Ru(EtCp)(dmpd) adsorbed on Ru(0001) precovered with 0.6 dmpd per nm², 1.59 nm² cell, dmpd: 2,4-dimethylpentadienyl
functional: RPBE//rev-vdW-DF2
remark: the same calculation in rev-vdW-DF2 missed its lab check on clean surfaces
adsorption energy (negative values indicate binding): 0.90 eV

CH2 adsorbed on bare CoSi2(111), ending in a Si-Co-Si trilayer, coverage 0.91 per nm², intact
functional: rev-vdW-DF2
remark: not checked against measurements
E_ads (negative for stable adsorption): -4.46 eV

MoO2Cl2 on the (110) surface of molybdenum precovered with 16.9 silicon atoms per nm², 1.12 nm² cell
functional: rev-vdW-DF2
remark: this method missed its lab check on clean surfaces; the surface itself rearranges; the layer rearranges into a higher form than its reference, and a lower one may exist; a ligand has nearly left the adsorbed molecule
adsorption energy (negative values indicate binding): -1.72 eV

atomic H adsorbed on hydroxylated anatase TiO2(001), with 4.7 terminal OH per nm², coverage 0.78 per nm²
functional: r2SCAN+rVV10
remark: not checked against measurements; a self-trapped state could be lower; the gap nearly closes, so it's sensitive to the cell and method; the real surface's reconstruction is left out
E_ads (negative for stable adsorption): -2.44 eV
adsorption energy relative to ½ H2: -0.10 eV

SiMe3(OEt) adsorbed on hydroxylated α-Al2O3(0001), with 15.3 bridging OH per nm², coverage 0.73 per nm², intact
functional: rev-vdW-DF2//r2SCAN+rVV10
remark: not checked against measurements
E_ads (negative for stable adsorption): -0.74 eV

POCl3 adsorbed on hydroxylated α-cristobalite SiO2(101) with 4.9 single Si–OH groups per nm², coverage 0.61 per nm², intact
functional: r2SCAN+rVV10
remark: this method missed its lab check
E_ads (negative for stable adsorption): -0.67 eV

NH3 on 1 ML H-capped Si(110) (one H atop each top Si), coverage 0.80 per nm², intact
functional: r2SCAN+rVV10
remark: not checked against measurements
E_ads (negative for stable adsorption): -0.16 eV

ZnMe2 adsorbed on amorphous HfO2 with 6.7 OH per nm², coverage 0.84 per nm², intact
functional: r2SCAN+rVV10
remark: not checked against measurements; one small patch, and a learned potential made the glass
E_ads (negative for stable adsorption): -0.82 eV

AlMeCl2 adsorbed on β-Si3N4(0001) with 6.0 NH2 and 6.0 NH per nm², coverage 0.67 per nm², intact
functional: RPBE-D3//r2SCAN+rVV10
remark: not checked against measurements; counts from the monomer, though the vapour can be largely dimers
E_ads (negative for stable adsorption): -1.93 eV

H2S adsorbed on GaN(10-10) carrying a single NH2 on every top-layer Ga and a single H on every top-layer N, coverage 1.01 per nm², intact
functional: ωB97M-V//r2SCAN+rVV10
remark: not checked against measurements
E_ads (negative for stable adsorption): -0.34 eV

Cl adatom on Rh(211)
functional: RPBE//rev-vdW-DF2
remark: the same calculation in rev-vdW-DF2 missed its lab check
adsorption energy (negative values indicate binding): -3.40 eV
formation energy relative to HCl(g) and H2(g): -1.20 eV

Si-terminated MoSi2(10-11) slab (hexagonal bulk structure) with MoOI adsorbed
functional: r2SCAN+rVV10//rev-vdW-DF2
remark: the same calculation in rev-vdW-DF2 missed its lab check
adsorption energy (negative values indicate binding): -5.57 eV
formation energy relative to Mo(s), HI(g), H2O(g) and H2(g): -2.34 eV